{"formula": "cubic CaY7", "sg": "Fm-3m", "xc": "r²SCAN", "nearest neighbours (Ca–Y) [Å]": 3.66, "nearest neighbours (Y–Y) [Å]": 3.66}
{"formula": "monoclinic K3YU2Te6", "sg": "C2/m", "xc": "r2SCAN+rVV10", "nearest neighbours (Y–Te) [Å]": 3.11, "nearest neighbours (U–Te) [Å]": 3.18, "nearest neighbours (K–Te) [Å]": 3.48}
{"formula": "cubic MnV2Te4", "sg": "Fd-3m", "xc": "r2SCAN+rVV10", "nearest neighbours (Mn–Te) [Å]": 2.64, "nearest neighbours (V–Te) [Å]": 2.78}
{"formula": "monoclinic Ni3PtO2(BO3)2", "sg": "C2/m", "xc": "r2SCAN+U", "nearest neighbours (B–O) [Å]": 1.34, "nearest neighbours (Pt–O) [Å]": 2.01, "nearest neighbours (Ni–O) [Å]": 2.02}
{"formula": "hexagonal CaCdPb", "sg": "P-62m", "xc": "r²SCAN", "nearest neighbours (Cd–Pb) [Å]": 2.97, "nearest neighbours (Ca–Pb) [Å]": 3.32}
{"formula": "DyH2", "sg": "Fm-3m", "xc": "r²SCAN", "nearest neighbours (Dy–H) [Å]": 2.24}
{"formula": "monoclinic CuMn5Cl12", "sg": "C2/m", "xc": "r2SCAN+U+rVV10", "nearest neighbours (Cu–Cl) [Å]": 2.35, "nearest neighbours (Mn–Cl) [Å]": 2.48}
{"formula": "orthorhombic FeRhGe2", "sg": "Pmc2_1", "xc": "r²SCAN", "nearest neighbours (Rh–Ge) [Å]": 2.42, "nearest neighbours (Fe–Ge) [Å]": 2.45}
{"formula": "CaLa4N4", "sg": "I4/m", "xc": "r²SCAN", "nearest neighbours (La–N) [Å]": 2.42, "nearest neighbours (Ca–N) [Å]": 2.59}
{"formula": "KNa3Cu2P2", "sg": "Pm", "xc": "r²SCAN", "nearest neighbours (Cu–P) [Å]": 2.22, "nearest neighbours (Na–P) [Å]": 2.96, "nearest neighbours (Na–Na) [Å]": 3.06, "nearest neighbours (K–Na) [Å]": 3.12}
{"formula": "tetragonal CaZnSbF", "sg": "P4/nmm", "xc": "r²SCAN", "nearest neighbours (Ca–F) [Å]": 2.39, "nearest neighbours (Zn–Sb) [Å]": 2.71}
{"formula": "rhombohedral ordered Hg0.5Cd0.5S", "sg": "R-3m", "xc": "r2SCAN+rVV10", "nearest neighbours (Hg–S) [Å]": 2.31, "nearest neighbours (Cd–S) [Å]": 2.69}
{"formula": "rhombohedral Ce6US12", "sg": "R-3", "xc": "r2SCAN+rVV10", "nearest neighbours (U–S) [Å]": 2.61, "nearest neighbours (Ce–S) [Å]": 2.77}
{"formula": "orthorhombic Y2PdSi3", "sg": "Fmmm", "xc": "r²SCAN", "nearest neighbours (Pd–Si) [Å]": 2.34, "nearest neighbours (Si–Si) [Å]": 2.34, "nearest neighbours (Y–Si) [Å]": 3.07, "nearest neighbours (Y–Pd) [Å]": 3.11}
{"formula": "monoclinic Nb4Ru5Pt", "sg": "C2/m", "xc": "r²SCAN", "nearest neighbours (Nb–Ru) [Å]": 2.61, "nearest neighbours (Nb–Pt) [Å]": 2.72}
{"formula": "orthorhombic KBeP", "sg": "Pnma", "xc": "r²SCAN", "nearest neighbours (Be–P) [Å]": 2.11, "nearest neighbours (K–Be) [Å]": 3.23}